1. SrGa₃Si (I4mm): PET-MAD-S 1.6 (machine-learned potential) C11 58.12 GPa, C12 67.89 GPa, C13 34.48 GPa, C33 92.62 GPa, C44 32.90 GPa
2. TiMnRhSi (F4̄3m): MACE-MPA-0 (machine-learned potential) polycrystalline shear modulus in the Voigt-Reuss-Hill approximation 118.8 GPa, Hill Young's modulus EH 300.6 GPa, C11 369.8 GPa, C12 135.9 GPa, C44 120.0 GPa, Poisson's ratio (Hill) 0.266
3. CuIn₂AsTe₂ (I4̄m2): PBEsol+D3 (remark: without LO-TO splitting) top zone-centre optical mode 221 cm⁻¹
4. BeZn₃S₂Se₂ (Amm2): r2SCAN calculated Eg (direct) 2.596 eV
5. Co₄Rh (I4/m), +2% (001) biaxial strain: LDA DOS within ~0.2 eV of EF 1.523 states/eV per atom, spin polarisation near the Fermi level -42.15 %, maximum spin magnetic moment on a single atom 1.679 μ_B
6. ScAl2N3 (I-4m2): PBEsol polycrystalline shear modulus in the Voigt-Reuss-Hill approximation 70.13 GPa, Hill Young's modulus EH 186.1 GPa, C11 330.9 GPa, C12 55.55 GPa, C13 148.5 GPa
7. Fe₆SnPb₅ (Imm2): r2SCAN Pb–neighbour distance averaged over the 6 closest atoms 2.794 Å
8. Ta₂HfC₂Si (I4mm), in the Ta₂NbC₂Si lattice: PET-MAD-S 1.6 (machine-learned potential) min. optical phonon freq. at Γ (imag. as negative) 81.42 cm⁻¹
9. BaSrPd₂Ag (C2): r2SCAN density 7.059 g/cm3, average nearest-neighbor distance 2.956 Å, Sr–neighbour distance averaged over the 15 closest atoms 3.536 Å, Ba–neighbour distance averaged over the 15 closest atoms 3.538 Å
10. RbBrCl₂ (P6₃/mmc): PBEsol+D4 (remark: without LO-TO splitting) top zone-centre optical mode 310 cm⁻¹
11. In4GaAsSb4 (Imm2), at 3 GPa: HSE06 calculated Eg 0.50 eV
12. In₃AlP₃As (R3m): HSE06 V/N 25.0 A^3/atom